- In3Se4 (C2/m): r²SCAN+rVV10 area-weighted mean surface energy from the Wulff construction 0.32 J m⁻², area fraction of the dominant facet family in the Wulff shape 42 %, equilibrium crystal shape (ECS) flatness 1.582, Wadell sphericity of the Wulff polyhedron 0.84, formation energy E_f of 5 nm NPs -0.561 eV/atom
- Ta3Mo2Os (Cmmm, #65): r2SCAN net magnetization 0.00 μB/atom
- Ni3Ga7 (Im-3m), compare: structure: LDA against the same structure relaxed again LDA energy above the lower-energy polymorph in the trial report -5 meV/atom
- Gd2Al3(110) (Fdd2, #43): r2SCAN surface energy σ 1.24 J m⁻²